Calculated properties

Q: What does DFT (r2SCAN) give for arsenopyrite AsFeS?
A: The root-mean-square displacement of sulfur atoms along a at 298 K is 0.057 Å, the b-axis RMS displacement of S at 298 K is 0.056 Å and the rms vibrational amplitude of sulfur in the c direction at 298 K is 0.055 Å.